GGA-PBEsol gives HfNbN2 (P-6m2) (1/1 SL) a resistivity from phonons at 300 K (in the basal plane) of 32.67 μΩ cm, a resistivity from phonons at 300 K (along c) of 15.38 μΩ cm, an electron-phonon coupling constant λ of 0.440 and an electrons' mean free path at 300 K of 6.081 nm.